Calculated properties

Q: What does transition-state theory on r2SCAN+rVV10 (no better than guessing on published processes) give for the initial uptake of MoCl5 after the inhibitor butanal (100 Pa; a full layer wherever it stays) on Mo(110) (bare) against a-Si₃N₄ terminated by NH₂ at 4.3 per nm² and NH at 4.3 per nm² (p_precursor = 10 Pa) (remark: this method missed its lab check on sticking probabilities; first steps on ideal surfaces, not a film's selectivity; one patch of a glass that a learned potential made; the slab has a lower form; this approach missed its lab check on selectivity; uptake on Mo(110) is rough; uptake on Si3N4 may be too high)?
A: The log10 of the relative uptake rate on Mo(110) versus Si₃N₄ at 250 °C is -0.6.